DFT results

ReS2Se2W, nanosheet; GGA-PBEsol (remark: doubtful); E_vac − EF: 4.5 eV
GeO6Si2 (space group C2); GLLB-SC; electron effective mass: 0.58 mₑ
HoNi4In2Ge4 (space group I-42m); GGA-PBE; volume per atom: 17 Å³/atom
Au2FeO4Sc (space group C2/m), -1% biaxial strain parallel to (001); r2SCAN meta-GGA; magnetization M: 0.0 μB/atom